Computed values

Q: What does r2SCAN meta-GGA give for PIO<sub>4</sub> [No. 82]?
A: The shear modulus is 32 GPa and the Young's modulus is 78 GPa.

Task: estimate the r2SCAN meta-GGA result for Ba<sub>2</sub>SnTe<sub>3</sub> [No. 164].
Answer: shear modulus 19 GPa and Young's modulus 48 GPa

Task: estimate the r2SCAN+rVV10 result for MgMo<sub>3</sub>Co<sub>4</sub>Ge<sub>4</sub> [No. 121].
Answer: shear modulus 100 GPa and Young's modulus 256 GPa

Task: estimate the r2SCAN meta-GGA result for Fe<sub>2</sub>Ni<sub>5</sub>Cu [No. 123].
Answer: shear modulus 94 GPa and Young's modulus 245 GPa

Q: What does r2SCAN meta-GGA give for VNiPt<sub>2</sub> [No. 139]?
A: The shear modulus is 125 GPa and the Young's modulus is 319 GPa.

Q: What does r2SCAN meta-GGA give for Ge<sub>2</sub>ON<sub>2</sub> [No. 36]?
A: The shear modulus is 66 GPa and the Young's modulus is 157 GPa.

Q: What does r2SCAN meta-GGA give for Mg<sub>2</sub>FeZnGe<sub>2</sub> [No. 129]?
A: The shear modulus is 40 GPa and the Young's modulus is 102 GPa.

Q: What does r2SCAN meta-GGA give for K2Ba3Nb2Re2O13 [I4/mmm]?
A: The shear modulus is 86 GPa and the Young's modulus is 220 GPa.

Q: What does r2SCAN meta-GGA give for LiRuO3 [R-3]?
A: The shear modulus is 25 GPa and the Young's modulus is 67 GPa.

Q: What does r2SCAN+rVV10 give for IrZnGa [C2/c]?
A: The shear modulus is 75 GPa and the Young's modulus is 199 GPa.

Task: estimate the r2SCAN meta-GGA result for V<sub>8</sub>Rh [No. 139].
Answer: shear modulus 52 GPa

Task: estimate the r2SCAN meta-GGA result for ScVO<sub>4</sub> [No. 13].
Answer: shear modulus 44 GPa and Young's modulus 121 GPa

Task: estimate the r2SCAN+rVV10 result for HgGeSb<sub>2</sub> [No. 122].
Answer: shear modulus 24 GPa and Young's modulus 61 GPa

Q: What does r2SCAN meta-GGA give for HfTiWAu [No. 129]?
A: The shear modulus is 59.6 GPa and the Young's modulus is 161 GPa.

Task: estimate the r2SCAN+rVV10 result for Co<sub>2</sub>Te<sub>3</sub> [No. 12].
Answer: shear modulus 42 GPa and Young's modulus 103 GPa

Q: What does r2SCAN+rVV10 give for Sr2BC5 [C2]?
A: The shear modulus is 34 GPa and the Young's modulus is 89 GPa.